Simulation summary

Within HISS, a C vacancy near the interface of SiO2 on 4H-SiC(1-100) (5.6 Å into the 4H-SiC from interface 1, at a site bonded to 4 Si) (remark: one site in one model; the same calculation in HSE06 missed its lab check) is found to have a Hubbard U of the defect level, U_eff, with q = +1 as the middle charge state of 0.25 eV and a Hubbard U of the defect level, U_eff, with q = 0 as the middle charge state of 0.99 eV.

A substitutional La atom (LaTa) in cubic elemental tantalum (Im-3m, no. 229) was studied in RPBE + defect scattering theory, where its specific residual resistivity (dilute limit) equals 4.07 μΩ cm per at.%.